Computed values

[r2SCAN] amorphous InGaZnO4 cooled from the melt at 270 K/ps, O atom (bonded to 1 In, 1 Ga and 1 Zn; 2.89 Å from the defect) at an O vacancy holding two H (charge 0; as two H on metals; the missing O was bonded to 1 In, 1 Ga and 2 Zn; nearest metals Ga at 1.8 Å, Zn at 2.0 Å, In at 2.2 Å, Zn at 2.3 Å and In at 3.6 Å) (remark: such values missed their lab check; a learned potential made the glass): ¹⁷O quadrupole coupling constant (C_Q) = 5.49 MHz, quadrupolar asymmetry = 0.13
[r2SCAN] interstitial H in amorphous In-Sn oxide (In:Sn = 9:1), charge +1, as a hydroxyl whose O is bonded to Sn at 2.05 Å, In at 2.17 Å, with the next O 1.63 Å from H (remark: a learned potential made the glass; this method's wavenumbers just missed their lab check): harmonic vibrational frequency of the O-H stretch = 2988 cm-1, r(O–H) = 0.997 Å, Bader charge of H = 0.63 e
[PBEsol + Boltzmann transport] bcc Mo(100) with one adsorbed C atom per cell, 159 Å² surface cell (remark: the same calculation in r2SCAN missed its lab check; the bare face reconstructs in this cell): diffusivity of surface scattering, 1 - p (0 if perfectly specular) = 0.718, excess resistivity × film thickness per surface, thick-film limit = 8.79 μΩ cm nm, σ_diff per defect = 15.0 Å², Δ(ρd) at 1 defect/nm², relative to the clean surface = 1.84 μΩ cm nm
[r²SCAN+rVV10] amorphous Al2O3 film surface with an areal OH density of 7.2/nm², reaction O-[C2H6ClSi]* + MoO2Cl2 → O-MoO2Cl* + [C2H6ClSi]Cl at a full inhibitor layer of dichlorodimethylsilane (bound by SiMe2Cl2 + H* → SiC2H6Cl* + HCl; 3.6 per nm²), 1.11 nm² supercell (remark: one patch of a glass that a learned potential made; the slab has a lower form): q_Bader of the reacting O atom at the transition state = -1.34 e, q_Bader of the reacting Si atom at the transition state = 2.92 e, q_Bader of the reacting Mo atom at the transition state = 2.59 e, q_Bader of the reacting Cl atom at the transition state = -0.72 e
[LAK + Boltzmann transport with a constant mean free path] SrPtSb (P-6m2), r2SCAN structure (remark: not checked against measurements; without dispersion, so weakly bound layers or chains may lie too far apart): three-axis-averaged transverse orbital Δρ/ρ(0) at Bℓ = 100 T nm (ℓ the mean free path) = 0.13 %, three-axis-averaged transverse orbital Δρ/ρ(0) at Bℓ = 1000 T nm (ℓ the mean free path) = 8.1 %, longitudinal orbital MR (three-axis average, field × mean free path = 100 T nm) = 0.033 %, longitudinal orbital MR (three-axis average, field × mean free path = 1000 T nm) = 2.0 %
[r2SCAN] wurtzite AlN with Sc on 33.3% of the cation sites, (0001) film at +2% biaxial strain, one quasi-random Al32Sc16N48 cell, uniform polarization reversal through the layered hexagonal structure (remark: not checked against measurements): transition-state energy for polarization switching, relative to the initial polar state = 124.1 meV per formula unit, energy of the switched state relative to the initial state, with the dopant sites unchanged = 1.3 meV per formula unit
[r2SCAN] amorphous 2:1:2 indium-gallium-zinc oxide, Zn atom (bonded to 4 O; 3.21 Å from the defect) at interstitial H (charge -1; as H on metal; nearest metals In at 1.8 Å, In at 2.0 Å, In at 3.0 Å, Ga at 3.0 Å and Zn at 3.2 Å) (remark: such values missed their lab check; a learned potential made the glass; usually not the lowest form at this charge): ⁶⁷Zn quadrupolar coupling constant C_Q = -17.7 MHz, quadrupolar asymmetry = 0.62
[HSE06 on r²SCAN geometries] amorphous indium gallium oxide with an atomic In:Ga ratio of 2:1, O atom (bonded to 3 In and 1 Ga; 3.01 Å from the defect) at an O vacancy holding two H (charge +2; as one H on metal and a hydroxyl; the missing O was bonded to 3 In and 1 Ga; nearest metals In at 2.1 Å, Ga at 2.1 Å, In at 2.4 Å, In at 2.6 Å and In at 3.3 Å) (remark: such values missed their lab check; a learned potential made the glass): ¹⁷O quadrupole coupling constant (C_Q) = 2.51 MHz